amorphous Al₂O₃ with a surface fluorine density of 7.2 nm⁻², surface F atom (bonded to Al, and to In of the adsorbate; 0.1 Å below the adsorbate-free surface's top heavy atom; one of 2 alike) beside reacted InMe3 (split into C2H6In (on F) and CH3 (on Al)), at a coverage of 0.90/nm² by r2SCAN+rVV10 (remark: one small patch, and a learned potential made the glass; the surface is metastable, as it has a lower form; other products may be lower) → F-Al bond distance 1.73 angstrom, F–In bond length to the adsorbate 2.20 angstrom
bare NiAl (110) substrate, F atom (bonded to Al of the surface) of adsorbed atomic F, at a coverage of 1.08/nm² by r2SCAN+rVV10 → F(adsorbate)-Al(surface) bond distance 1.68 angstrom, height relative to the topmost heavy atom of the surface before adsorption 1.9 angstrom